{"compound": "c-In2O3", "system": "O_{i}–H_{i} pair, charge 0, spin 1/2, about C1 symmetry, nucleus: In with 7 O at 2.16 to 2.39 Å and 1 H at 2.43 Å, 2.18 Å from the atom with the most spin", "method": "PBEsol on HSE06 geometries", "remark": "this charge is never the stable one; the isotropic part lacks core polarization", "isotropic ¹¹⁵In hyperfine coupling a [MHz]": -123, "axial ¹¹⁵In hyperfine coupling b (A∥ = a + 2b) [MHz]": 3.32}
{"compound": "InGaZnO4", "space_group": "P2/m", "system": "point defect S_{O}, Ga and Zn ordered in rows, charge +1, spin 1/2, on the O site with 2 Ga and 2 Zn at a mean 2.03 Å, about Cs symmetry, nucleus: In with 6 O at 2.14 to 2.24 Å, 4.64 Å from the atom with the most spin, mean of 2 alike", "method": "PBEsol on HSE06 geometries", "remark": "this charge is never the stable one; the isotropic part lacks core polarization", "isotropic ¹¹⁵In hyperfine coupling a [MHz]": -22.3, "axial ¹¹⁵In hyperfine coupling b (A∥ = a + 2b) [MHz]": 0.85}
{"compound": "zinc-blende InP", "space_group": "F-43m", "system": "vacancy of In, charge 0, spin 1/2, about Cs symmetry, nucleus: In with 4 P at 2.56 to 2.57 Å, 4.36 Å from the atom with the most spin, mean of 2 alike", "method": "PBEsol on HSE06 geometries", "remark": "a lower, rearranged state exists; the state is in doubt; the isotropic part lacks core polarization", "isotropic ¹¹⁵In hyperfine coupling a [MHz]": 231, "axial ¹¹⁵In hyperfine coupling b (A∥ = a + 2b) [MHz]": 6.11}